First-principles data

| compound | symmetry | case | theory | result | measured |
|---|---|---|---|---|---|
| inverse spinel Mg2SnO4 | Imma, No. 74 | - | PET-OMat-S (machine-learned potential) | modulus of rigidity (Hill average) 67.68 GPa; VRH Young's modulus 173.0 GPa; Poisson's ratio (Hill) 0.278; aggregate compressional wave velocity VP 6.933 km/s; polycrystalline shear wave velocity 3.844 km/s; Debye temperature from elastic constants 557.1 K | Mg2SnO4 (spinel, Fd-3m): longitudinal speed of sound = 6.83 km/s (polycrystal), transverse speed of sound = 3.91 km/s (polycrystal) |
| MgZn4O5 | I-4, No. 82 | - | DFT (PBEsol) | me* 0.19 m_0 | - |
| InAl3As4 | Cm, No. 8 | - | GW (G0W0@PBE) | calculated minimum direct energy gap 2.090 eV | - |
| Cd6S5Se | P-4m2, No. 115 | - | PBE+D3(BJ) | me* 0.11 m_0 | - |
| PbTiO2Se | Pmm2, No. 25 | on the lattice of PbTiO2S | DFT (PBEsol) | mean nearest-neighbour (NN) spacing 2.138 Å; mean distance between the selenium site and the 2 closest atoms 2.499 Å | - |
| hexagonal close-packed La | - | -1.6% biaxial strain in the (0001) plane | PET-OMat-S (machine-learned potential) | lowest zone-center optical phonon frequency (negative if imaginary) 19.55 cm^-1 | - |
| GaAl4Sb5 | Cm, No. 8 | -2.4% biaxial strain in the (100) plane | DFT (PBE) | me* 0.16 m_0 | - |
| TaNbCo6 | P-6m2, No. 187 | - | PET-OMat-S (machine-learned potential) | cell volume per atom 12.0 Å³/atom | - |
| Na2WSe4 | P-62m | - | DFT (PBE) | cell volume per atom 23.9 Å³/atom | - |
| GeSb2Te4 | I-4m2 | - | DFT (PBE) | lattice constant a 6.102 Å; unit-cell parameter c 12.10 Å; ρ 6.095 g/cm3; mean nearest-neighbour (NN) spacing 3.021 Å | GeSb2Te4 (stable, layered, R-3m): density = 6.467 g/cm³ (calculated from lattice parameters) |
| CoCr3O7 | R-3, No. 148 | - | PBE+U | lattice constant a 7.755 Å; unit-cell parameter c 14.46 Å | - |
| BaAg2Se2 | P-3m1, No. 164 | on the lattice of BaAg2S2 | AM05 | calculated band-gap energy 0.78 eV | - |
| Ni4GeSi3 | P21, No. 4 | -4.5% biaxial strain in the (001) plane | SCAN | calculated band-gap energy 0.00 eV | - |
| Li4PbSe2I2 | P4/mmm, No. 123 | - | MACE-MPA-0 (machine-learned potential) | cell volume per atom 28.8 Å³/atom | - |
| Pb5S4Se | I4/mmm, No. 139 | - | PET-OMat-S (machine-learned potential) | cell volume per atom 27.7 Å³/atom | - |
| TiO2 | P6222 | - | r2SCAN meta-GGA | calculated band-gap energy 3.87 eV | TiO2 (phase not stated): band gap = 3.2 eV |